We ran GFN1-xTB (tight binding) on h-boron nitride (P6₃/mmc) (+1.5% shear, axes [11̄00] and [0001]) and found that its computed band-gap energy is 4.00 eV. As measured, unstrained BN (hexagonal, P63/mmc) has a band gap of 5.9 eV (direct).